Simulation summary

Calculations on lithium vanadium fluoride (Li<sub>2</sub>VF<sub>6</sub>) (P2/m, No. 10) with r2SCAN+rVV10 yield a cohesive energy of 4.70 eV per atom.